DFT results

Q: What does DFT (r2SCAN) give for the (001) surface of SrLaAlTaO5N (Imm2) (remark: may be polar)?
A: The surface energy is 1.72 J/m².

Q: What does r²SCAN+rVV10 give for the (12-30) surface of CsHf3Te3 (P63/m)?
A: The surface energy is 0.27 J/m².

Q: What does DFT (r2SCAN) give for the (111) surface of Ti4TaGe3 (I4/mcm)?
A: The surface energy is 2.01 J/m².

Task: estimate the DFT (r2SCAN) result for the (10-1) surface of Ca5MgMn11BeP12 (P1) (remark: may be polar).
Answer: surface energy 1.19 J/m²

Q: What does DFT (r2SCAN) give for the (10-12) surface of InZr3N2 (P63/mmc)?
A: The surface energy is 1.65 J/m².

Q: What does DFT (r2SCAN) give for the (230) surface of Be2GeSiN4 (Pc) (remark: may be polar)?
A: The surface energy is 2.43 J/m².

Q: What does DFT (r2SCAN) give for the (101) surface of Ca3CdO4 (C2/m)?
A: The surface energy is 0.78 J/m².

Q: What does DFT (r2SCAN) give for the (111) surface of ZnSO4 (Pnma)?
A: The surface energy is 0.60 J/m².

Task: estimate the DFT (r2SCAN) result for the (100) surface of AgCuAl2Te4 (I-4).
Answer: surface energy 0.60 J/m²

Task: estimate the r²SCAN+U+rVV10 result for the (021) surface of CsMoTcO7 (Pma2) (remark: perhaps lowered by a distortion).
Answer: surface energy 0.17 J/m²

Q: What does DFT (r2SCAN) give for the (0001) surface of Ba4Ca8H21F3 (P321) (remark: may be polar)?
A: The surface energy is 0.64 J/m².

Task: estimate the DFT (r2SCAN) result for the (321) surface of Zr5AgIn2 (I4/mcm).
Answer: surface energy 1.56 J/m²

Task: estimate the DFT (r2SCAN) result for the (312) surface of Sc2Hf2ZrSi3 (Cmcm).
Answer: surface energy 1.76 J/m²

Task: estimate the r²SCAN+U+rVV10 result for the (100) surface of Cu9O10 (P-1).
Answer: surface energy 1.18 J/m²

Task: estimate the r²SCAN+rVV10 result for the (0001) surface of Ba2Pt3Ge3 (P63/mcm) (remark: may be polar).
Answer: surface energy 0.86 J/m²

Q: What does DFT (r2SCAN) give for the (100) surface of Bi2Pt2O7 (Fd-3m)?
A: The surface energy is 1.14 J/m².

Q: What does r²SCAN+rVV10 give for the (001) surface of Sm3Sc(HO2)(SeO4)4(OH)3·4H2O (P1)?
A: The surface energy is 0.27 J/m².

Q: What does DFT (r2SCAN) give for the (011) surface of Ni7RhAs7Se8S (P1)?
A: The surface energy is 0.50 J/m².

Q: What does r²SCAN+rVV10 give for the (110) surface of Y4In2Se7 (C2/m)?
A: The surface energy is 0.73 J/m².

Task: estimate the DFT (r2SCAN) result for the (10-13) surface of TmV17B36 (P6/mmm).
Answer: surface energy 2.70 J/m²

Q: What does r²SCAN+rVV10 give for the (001) surface of Sb11S18 (P1)?
A: The surface energy is 0.31 J/m².

Q: What does DFT (r2SCAN) give for the (101) surface of NiCu16ZnGe6 (Pm) (no spin)?
A: The surface energy is 1.12 J/m².

Q: What does r²SCAN+D4 give for the (302) surface of Cu2HfI6 (P2_1/c)?
A: The surface energy is 0.17 J/m².

Task: estimate the r²SCAN+rVV10 result for the (0001) surface of MoBSe3 (P-3m1).
Answer: surface energy 0.17 J/m²